Simulation summary

1. amorphous Si2N2O, reaction Si-O + NH3 → Si-NH2 + H-O of one molecule with one Si-O bond, at one 1.64 Å bond picked as typical, with the attacked Si bonded to 1 O and 3 N, and the leaving O to 2 Si at an angle of 114° to the bond: r2SCAN on r2SCAN+rVV10 geometries (remark: barely checked against measurements; a learned potential made the glass; other bonds change too; probably about 0.2 eV too low, to judge by coupled cluster on molecules; includes the molecule's move from another atom, where it may react more easily; the attacked bond doesn't fully break) activation energy Ea from the lowest-energy pre-reaction state at the bond 2.49 eV
2. the gas-phase reaction TaCl2(OH)3 → TaCl2(OH)2 + OH: CCSD(T)//PBE0-D3(BJ) (remark: not checked against measurements) DH_298 (bond dissociation enthalpy) 458.6 kJ mol⁻¹
3. [AsCl2(OH)](aq) + H2O ⇌ [AsCl2(OH)2]⁻(aq) + H⁺(aq): DLPNO-CCSD(T)/CBS//B3LYP-D4 plus ωB97M-V/SMD solvation with no outer waters and a literature proton hydration energy (remark: the same calculation in ωB97M-V/SMD missed its lab check; the method's mean absolute error on like measurements is 4.4 log units) pK_a at 25 °C 4.0
4. InGaZnO4 [P2/m, No. 10], chromium at the gallium position (CrGa), ordered Ga/Zn rows, net charge 0, S = 3/2 spin state, roughly Cs-symmetric: HSE06 combined contribution of all chromium atoms to the net spin magnetisation 2.82 electrons, combined contribution of all gallium atoms to the net spin magnetisation 0.02 electrons, combined contribution of all indium atoms to the net spin magnetisation 0.01 electrons, combined contribution of all oxygen atoms to the net spin magnetisation 0.14 electrons, combined contribution of all zinc atoms to the net spin magnetisation 0.01 electrons
5. alpha-Al2O3 [R-3c, No. 167], gallium at the aluminum position (GaAl), overall spin moment 1 μB when the defect charge is -1, 0 μB when it is -2: r2SCAN (remark: one charge is never the lowest (negative U)) total mass-weighted distortion ΔQ (-1/-2) 2.72 amu^½ Å, largest atomic displacement between the -1 and -2 charge states 0.26 Å
6. free pair of neutral neon and selenium atoms, state: lowest found, ratio: interaction energy / unscreened nuclear repulsion energy: scalar-relativistic r2SCAN (remark: not checked against measurements) Coulomb screening factor for atoms 2.8 Å apart 3.47e-05, Coulomb screening factor for atoms 3 Å apart 1.12e-05
7. OH-terminated α-cristobalite SiO2(101) with 4.9 single Si-OH groups per nm², band of the O-H stretch of hydrogen-bonded OH bonded to Si (the higher in wavenumber of 2 such; one mode per cell) at the reacting site after the step O-H* + HfCp(NMe2)3 → O-Hf(C5H5)(NMe2)2* + HNMe2, A_cell = 1.6 nm²: PBEsol (remark: not checked against measurements; the product may have lower forms) infrared intensity per cell for polarization perpendicular to the surface 22 km/mol
8. charge-compensated Ga-doped tetragonal ZrO2 (P42/nmc) with Ga on 12.5% of cation sites and vacancies on 3.12% of O sites, εxx = εyy = +2% referred to the polar phase's (111) plane, this phase's own lowest-energy orientation, one SQS realization, Zr28Ga4O62: r2SCAN+rVV10 (remark: the tetragonal cell is distorted, and is tetragonal only on average) density 5.831 g/cm^3, effective polar phonon frequency 259 cm-1